DFT results

manganese zirconium nitride (MnZr23N12) (Pmm2, no. 25) by r2SCAN meta-GGA → largest site-resolved magnetic moment 3.46 μ_B, μ_0M 0.00 T, absolute spin polarisation at the Fermi level 0.00 %
Ca4O32V8WZr3 (Cm, no. 8) by r2SCAN meta-GGA → volume 12.5 A^3/atom
SnGeSe2 (Pmc21) by the study of doping limits (r2SCAN+rVV10, against HSE06's band edges) → n-type doping limit below the CBM 0.35 eV, p-type Fermi level limit above E_v -0.16 eV
β-O4SiSr2 (001) (P2_1/c, no. 14) by r2SCAN+rVV10 (remark: about 1.3 eV more on a face of like energy) → electron affinity (semilocal DFT) -0.92 eV, semilocal ionisation potential IP = E_vac − E_V 4.51 eV
ScTa2S6 (C2/m) by r2SCAN+rVV10 → volume 20.7 A^3/atom
Au2BGaS4 (I-4, no. 82) by HSE06 hybrid DFT → ΔH_f -0.30 eV/atom
CdCu2GeSSe3 (Cm, no. 8) by HSE06 hybrid DFT → calculated E_g^dir 1.05 eV, calculated band gap in the presence of spin-orbit coupling 1.01 eV
tantalum niobium boride (TaNb4B6) (Amm2, no. 38) by r2SCAN meta-GGA → net magnetic moment μ 0.00 μB/atom